Simulation summary

r2SCAN+rVV10 predicts that MoF6 adsorbed on Si0.5Ge0.5(100)-(2×1), with one H on each dimer atom (coverage 0.82 per nm², reacted: split into MoF4 (on Si) and 2 × F (on Si), 2 Mo-F bonds opened) (remark: not checked against measurements; one random arrangement of the alloy; other products may be lower) has a reactive adsorption energy from the gas (negative if exothermic) of -1.92 eV.
PBE0-D3(BJ)/SMD//B3LYP-D4 gives H3O⁺-promoted hydrolysis of the Si–O bond in the Zr silicate model cluster Si(OH)3-OZr(OH)3 in water (3 additional explicit water molecules, 1 M etchant, associative mechanism) (remark: this method missed its lab check; includes the metal's uptake of water; the metal may hold too few waters; forms with a further bridge, which can be much lower, were left out) a Gibbs energy of the reactant complex relative to the separated reactants (25 °C) of -42.2 kJ/mol, a Gibbs energy of the first transition state relative to the separated reactants (Si-O forms, 25 °C) of 35.5 kJ/mol, a Gibbs energy of the first intermediate relative to the separated reactants (adduct, 25 °C) of 24.8 kJ/mol, a Gibbs energy of the second intermediate relative to the separated reactants (adduct, 25 °C) of 13.9 kJ/mol, a Gibbs energy of the third transition state relative to the separated reactants (Si-O breaks, 25 °C) of 29.7 kJ/mol and a Gibbs energy of the product complex relative to the separated reactants (25 °C) of -23.5 kJ/mol.
ωB97M-V//ωB97X-D3(BJ) predicts that the gas-phase ion-pair formation e⁻ + AlCl2(Me-amd) → AlCl(Me-amd)⁺ + Cl⁻ + e⁻ (Me-amd: N,N'-dimethylacetamidinato) (remark: not checked against measurements) has a thermochemical threshold energy at 0 K of 7.27 eV.
transition-state theory on optB88-vdW//r2SCAN+rVV10 predicts that the reaction aniline → NHPh* + H* (by N-H scission) on a-Ta2O5 with a surface OH coverage of 4.7 per nm² (1.27 nm² supercell, gas pressure 10 Pa) (remark: r2SCAN+rVV10 missed its lab check on sticking probabilities; one patch of a glass that a learned potential made; the slab has a lower form; with estimated vibrations) has a log10 of the rate constant of the reaction from the adsorbed state in s⁻¹ (250 °C) of 0.1.